First-principles data

crystal & symmetry & case & measured & theory & result \\
\hline
IrBiSe & P213, No. 198 & start: r²SCAN & - & G0W0 from r2SCAN & minimum direct G0W0 band gap (r2SCAN starting point) 1.49 eV; Eg,dir − Eg (G0W0 on r2SCAN) 0.36 eV \\
Sn2SiSe6 & C2/c & - & - & derived from AMSET without the carriers' screening of phonons (r2SCAN's bands fitted to HSE06's, with spin-orbit coupling), and from the phonons' Boltzmann equation (r2SCAN+rVV10) & peak p-type ZT at 600 K with the lattice thermal conductivity scaled from 300 K 0.358 \\
orthorhombic PdSi & - & - & superconducting temperature 0.93 K (B31) & isotropic Eliashberg theory in PBEsol & isotropic Eliashberg Tc 0.0 K \\
In2Ag2SiSe6 & Cc, No. 9 & - & - & strained cells' levels (r2SCAN, without spin-orbit coupling) & deformation potential Ξ of the conduction band 1.3 eV \\